First-principles data

r²SCAN predicts that KNaBe2F6 [C2/m] has a net magnetic moment of 0.0 μB per atom.

r²SCAN gives lithium disilicate [P1] a net magnetic moment of 0.0 μB per atom.

r2SCAN+rVV10 gives Cs2CdO2 [Pbcn] a net magnetic moment of 0.0 μB per atom.

r²SCAN predicts that Be3B2O6 [P31m] has a net magnetic moment of 0.0 μB per atom.

r²SCAN gives Ba3P4 [Fdd2] a net magnetic moment of 0.0 μB per atom.

r2SCAN+rVV10 gives CsKNb2Se6 [Cm] a net magnetic moment of 0.0 μB per atom.

r²SCAN gives RbLuCdF6 [Imma] a net magnetic moment of 0.0 μB per atom.

r²SCAN predicts that K2CuBi [Cmcm] has a net magnetic moment of 0.0 μB per atom.

r2SCANh predicts that strontium nitride hydride [R-3m] has a net magnetic moment of 0.0 μB per atom.

r²SCAN predicts that Nd3W2N6 [I4/mmm] (remark: 4f moments left out) has a net magnetic moment of 0.0 μB per atom.

r²SCAN gives KF3 [R-3m] a net magnetic moment of 0.0 μB per atom.

r2SCAN+rVV10 predicts that K2TlAc3Se6 [P-3m1] has a net magnetic moment of 0.0 μB per atom.

r²SCAN predicts that Sr2RhO4 [I4/mmm] (remark: the magnetic order is undecided) has a net magnetic moment of 0.2 μB per atom.

PBE predicts that PdTa2Se6 [C2/m] has a net magnetic moment of 0.0 μB per atom.

HSE06 predicts that Rb2TlLu2F9 [P-3m1] has a net magnetic moment of 0.0 μB per atom.

HSEsol gives Zn3Al2Te6 [R3] a net magnetic moment of 0.0 μB per atom.